First-principles data

InCdBr₃ [Pnma], S substitutional on Br (2-fold site), site fraction 1/24 by HSE06 → substitution energy 1.41 eV
La₂RuNi₃ [R3̄m], Zr substitutional on La, site fraction 1/8 by vdW-DF-cx (remark: doubtful: it includes the strain energy of another functional's geometry) → substitution energy -0.26 eV
ZrPtGa [P6̄2c], Hf substitutional on Zr, site fraction 1/12 by r2SCAN → substitution energy 0.12 eV
Sc₃SnO [Pm3̄m], C substitutional on O, site fraction 1/8 by r2SCAN+D3(BJ)-ATM → substitution energy 3.46 eV
CdZnSSe [Pmm2], B substitutional on Zn (site 2 of 3), site fraction 1/6 by r2SCAN → substitution energy 3.43 eV
ScTl₂BiS₄ [P2/m], Ge substitutional on Bi, site fraction 1/4 by PET-OMAD-S (machine-learned potential) → substitution energy 0.50 eV
UIr₂Si₂ [I4/mmm], Sr substitutional on U, site fraction 1/6 by PET-OMat-S (machine-learned potential) → substitution energy 0.07 eV
Mn₂AlB₂ MAB phase [Cmmm], Pd substitutional on Al, site fraction 1/5 by HSE06 (remark: doubtful) → substitution energy -7.73 eV
Ca₆PdSb₂ [P6̄2m], P substitutional on Sb, site fraction 1/6 by MACE-MPA-0 (machine-learned potential) → substitution energy 0.14 eV
cubic BaFeO₃ [Pm3̄m], Cu substitutional on Fe, site fraction 1/7 by PBEsol → substitution energy 2.16 eV
GaAl3N4 [P21], Ge substituting for Ga, 1 in 4 by LDA (remark: doubtful: it includes the strain energy of another functional's geometry) → substitution energy 2.97 eV
NbPt₉Ga₂ [P4/mmm], Ge substitutional on Ga, site fraction 1/4 by r2SCAN+SOC (remark: doubtful: it includes the strain energy of another functional's geometry) → substitution energy 0.97 eV